{"compound": "MgPtO3", "space_group": "Cmcm", "method": "GAM", "lowest optical phonon at the zone centre (negative if imaginary) [cm⁻¹]": 59.29}
{"compound": "KBC", "space_group": "P-6m2", "method": "PET-OMat-S (machine-learned potential)", "lowest optical phonon at the zone centre (negative if imaginary) [cm⁻¹]": 147.0}
{"compound": "Tl3IBr2", "space_group": "Immm", "method": "BEEF-vdW", "lowest optical phonon at the zone centre (negative if imaginary) [cm⁻¹]": 21.37}
{"compound": "TaSn3S5Se3", "space_group": "Pm", "system": "at the lattice parameters of VSn3S5Se3", "method": "r2SCAN+rVV10", "lowest optical phonon at the zone centre (negative if imaginary) [cm⁻¹]": 36.70}
{"compound": "Ta2AlB", "space_group": "P6_3/mmc", "method": "PET-OMat-S (machine-learned potential)", "lowest optical phonon at the zone centre (negative if imaginary) [cm⁻¹]": 62.46}
{"compound": "SrZnCdF6", "space_group": "P312", "system": "biaxially strained by -1% in the (0001) plane", "method": "GGA-PBEsol", "lowest optical phonon at the zone centre (negative if imaginary) [cm⁻¹]": 61.68, "mean electronic relative permittivity": 2.349, "long-wavelength refractive index (mean over directions)": 1.532, "birefringence (extraordinary less ordinary index)": -0.039}
{"compound": "Ba4MgSe5", "space_group": "R-3m", "method": "r²SCAN", "lowest optical phonon at the zone centre (negative if imaginary) [cm⁻¹]": 38.79}
{"compound": "AuGaSn", "space_group": "F-43m", "method": "SevenNet-l3i5 (machine-learned potential)", "lowest optical phonon at the zone centre (negative if imaginary) [cm⁻¹]": 63.15}
{"compound": "Ni3Cu2", "space_group": "R-3m", "system": "8 GPa", "method": "GGA-PBEsol", "lowest optical phonon at the zone centre (negative if imaginary) [cm⁻¹]": 85.21}
{"compound": "RbLiZrF6", "space_group": "P312", "method": "GGA-PBEsol", "lowest optical phonon at the zone centre (negative if imaginary) [cm⁻¹]": 62.21, "mean electronic relative permittivity": 2.022, "long-wavelength refractive index (mean over directions)": 1.422, "birefringence (extraordinary less ordinary index)": -0.021}
{"compound": "Cd2GeO4", "space_group": "C2/m", "system": "on the lattice of Cd2SnO4", "method": "GGA-PBEsol", "lowest optical phonon at the zone centre (negative if imaginary) [cm⁻¹]": -70.45}
{"compound": "Cd2PbZnSTe3", "space_group": "Amm2", "method": "GGA-PBEsol", "lowest optical phonon at the zone centre (negative if imaginary) [cm⁻¹]": -33.82}
{"compound": "Nb3Zn2In", "space_group": "P4/mmm", "system": "at the lattice parameters of Hf3Zn2In", "method": "GGA-PBEsol", "lowest optical phonon at the zone centre (negative if imaginary) [cm⁻¹]": 74.57}
{"compound": "Sn2GeSi2", "space_group": "R-3m", "system": "(0001) plane strained biaxially by +1.6%, remaining dimensions unchanged", "method": "r²SCAN", "lowest optical phonon at the zone centre (negative if imaginary) [cm⁻¹]": 33.72}
{"compound": "CdInPSe", "space_group": "R3m", "method": "LDA", "lowest optical phonon at the zone centre (negative if imaginary) [cm⁻¹]": 41.27}
{"compound": "ZrSn3S6Se2", "space_group": "C2/m", "method": "GGA-PBEsol", "lowest optical phonon at the zone centre (negative if imaginary) [cm⁻¹]": -34.74}